CdTe (Pmmn), Al substituting for Cd (site 2 of 2), 1 in 12
functional: r2SCAN meta-GGA
lattice constant a: 4.628 Å
lattice constant b: 14.35 Å
lattice constant c: 6.816 Å
mean distance from the doped site to its 4 nearest neighbours: 2.685 Å
change in volume per atom: -1.323 %

Mo4TaSi3 (C2/c, no. 15), neutral Mo monovacancy, relative to the pure elements, supercell of 32 atoms
functional: PET-MAD-S 1.6 (machine-learned potential)
formation energy: 2.3 eV

Ta5HfC6 (P4/mmm, no. 123), neutral C monovacancy (site 2 of 4), relative to the pure elements, supercell of 48 atoms
functional: r²SCAN+SOC
remark: doubtful: it includes the strain energy of another functional's geometry
formation energy: 1.0 eV

Ba2SrCa (P4mm), neutral Ba-on-Ca antisite, 32-atom cell
functional: DFT-LDA
density of states within about 0.4 eV of the Fermi level: 1.114 states/eV per atom

HfTaGe (I4/mmm), Zr substituting for Hf, 10% Zr
functional: r²SCAN+SOC
density of states within about 0.4 eV of the Fermi level: 0.433 states/eV per atom

Sn3Pd12Pt (P4/mmm, no. 123), neutral Pd monovacancy (site 3 of 5), relative to the pure elements, supercell of 32 atoms
functional: DFT (PBEsol)
formation energy: 1.2 eV

BiPd6Mn (P4/mmm, no. 123), Ni atom occupying a Pd lattice site (next to 2 Bi, 2 Mn and 8 Pd), 1 of 24 replaced
functional: HSEsol
density of states within about 0.4 eV of the Fermi level: 0.371 states/eV per atom
spin polarisation near the Fermi level: -7.26 %
net spin moment of the cell: 20.33 μB
largest spin moment on one atom: 4.491 μB

FeCo3 (P-3m1)
functional: SevenNet-l3i5 (machine-learned potential)
bulk modulus: 195 GPa

NbTa2Hf3C6 (P-1, no. 2), neutral O interstitial, relative to the pure elements, supercell of 24 atoms
functional: DFT (PBEsol)
formation energy: 1.8 eV

In2ScYN4 (C2/m, no. 12), Lu atom occupying a Sc lattice site, 1 of 4 replaced
functional: r2SCAN meta-GGA
lattice constant a: 21.55 Å
lattice constant b: 3.338 Å
lattice constant c: 5.786 Å
mean distance from the doped site to its 6 nearest neighbours: 2.362 Å
change in volume per atom: 0.906 %

Pd3In2As (Cmc21)
functional: optPBE-vdW
remark: doubtful: it includes the strain energy of another functional's geometry
formation energy: -0.4 eV/atom

NiPdP, slab model of the (100) surface, roughly 14 angstroms thick, using the ordered phase's crystallographic axes, outermost nickel atoms replaced by cobalt
functional: r2SCAN meta-GGA
work function: 5.0 eV